{"formula": "MoSeTe", "sg": "P-6m2", "case": "-2% biaxial strain in the (0001) plane", "xc": "B3LYP", "calculated band gap [eV]": 1.34}